DFT results

compound & symmetry & system & method & hydrolysis energy (forming SbH$_{3}$) [eV per H₂O] \\
\hline
AuCaSb & F-43m & anion: Sb & r²SCAN+rVV10 & -0.49 \\